DFT results

| compound | system | functional | remark | areal density of O(film)–W(electrode) contacts [per nm²] | shortest O(film)–W(electrode) distance [Å] | ⟨d⟩ of O(film)–W(electrode) contacts [Å] | areal density of Zr(film)–W(electrode) contacts [per nm²] | shortest Zr(film)–W(electrode) distance [Å] | ⟨d⟩ of Zr(film)–W(electrode) contacts [Å] |
|---|---|---|---|---|---|---|---|---|---|
| a shorted capacitor of polar (Pca21) Hf0.5Zr0.5O2 (001) between W(110) electrodes | 8 cation planes thick, ordered alloy, bcc W strained to fit the film, abrupt single-domain model, polarization counted from cubic fluorite, with Zr in place of all the outermost cations at its top interface, polarized toward the top interface, at the interface that the polarization points toward | r2SCAN+rVV10 | not checked against measurements | 8.8 | 2.01 | 2.08 | 29.0 | 2.84 | 3.25 |